DFT results

Task: estimate the rVV10 result for Mg2Ag3In (P-3m1).
Answer: computed bandgap energy 0.00 eV

Q: What does r²SCAN give for a neutral Sn vacancy (site 1 of 3) in Sn3Si4C3 (Cm) (30-atom cell) (remark: doubtful: a label or description may not fit the structure that was computed)?
A: The average outward relaxation of the first-neighbor shell around the defect is -0.053 Å.